First-principles data

crystal  symmetry  case  method  remark  result
ReMoS4  No. 51  +3% strain applied along the [010] axis  DFT-LDA  doubtful  density of electronic states g(E) within roughly 0.4 eV on either side of the Fermi level 0.458 states/eV per atom
MnCuRbS2  No. 119  -  DFT (PBE)  -  a 4.000 Å; cell parameter along the c axis 13.84 Å; ρ 4.022 g/cm^3; average nearest-neighbor distance 2.643 Å; shortest S–neighbor distance in the first coordination shell 2.425 Å; longest S–neighbour distance in the first coordination sphere 2.425 Å
Ti2Cl3Br3  -  sheet, +2% biaxial strain in its plane  DFT (PBEsol)  doubtful  CBM depth below vacuum 5.01 eV
ordered CdSe0.375Te0.625  No. 6  -3.6% strain applied along the [010] axis  r2SCAN meta-GGA  -  volume 32.4 Å3/atom
Si2GeSn  P-4m2  -3% uniaxial strain along [001], other dimensions held  DFT (PBEsol)  -  energy relative to the unstrained structure 8.262 meV/atom; tension-positive uniaxial stress -3.577 GPa
ordered Zr0.5Ti0.5O2  No. 119  +2% equibiaxial strain in (001), other strain components zero  DFT (PBEsol)  -  wavenumber of the lowest-lying optical phonon at the Brillouin zone centre (negative if imaginary) -222.7 cm⁻¹; ε∞ (isotropic average) 5.660
ScCuF2I2  No. 99  -  PBE+D3(BJ)  -  enthalpy of formation -2.03 eV atom⁻¹
HfWS3Se  No. 156  -  PBE+D3(BJ)  doubtful  density of electronic states g(E) within roughly 0.2 eV on either side of the Fermi level 0.193 states/eV per atom
Pb2CoMnY2  No. 115  -  MACE-MPA-0 (machine-learned potential)  -  bulk elastic modulus 56 GPa
As  -  two-dimensional (2D) nanosheet, +1% in-plane biaxial strain  PBE+D3  -  IP 4.10 eV
trirutile Ta2NiO6  -  ferromagnetic (001) planes stacked antiferromagnetically  LDA (VWN)  -  computed bandgap energy 0.62 eV
AuCu5I6  P3m1  +1% biaxial strain in the (11-20) plane  DFT (PBEsol)  -  computed Eg^dir 0.720 eV
Cd2ZnTe3  I-4m2  at 3 GPa  HSE06@PBE  -  computed bandgap energy 1.85 eV
MoWS2Se2  No. 156  biaxially strained by +2% in the (0001) plane  PBE+D3(BJ)  -  wavenumber of the lowest-lying optical phonon at the Brillouin zone centre (negative if imaginary) 18.06 cm⁻¹
TaSbO5  No. 107  -  DFT (PBE)  -  computed Eg^dir 2.017 eV
MoNbS3Se  No. 156  P = 1.5 GPa  r2SCAN+D3(BJ)  -  density of electronic states g(E) within roughly 0.4 eV on either side of the Fermi level 0.346 states/eV per atom